DFT results

| formula | system | method | remark | activation barrier (from the adsorbed state) [eV] | transition-state energy (relative to the separated reactants) [eV] | reverse barrier [eV] |
|---|---|---|---|---|---|---|
| bare wurtzite ZnO(10-10) | reaction AlCl3 → AlCl2* + Cl* (dissociative adsorption), 1.34 nm² cell | HSE06-D3(BJ)//r2SCAN+rVV10 | r2SCAN+rVV10 missed its lab check on barriers | 0.27 | -3.60 | 0.21 |